Computed values

We ran hybrid DFT (HSE06) on orthorhombic NbSe2F in Amm2 and found that its calculated band gap is 0.18 eV.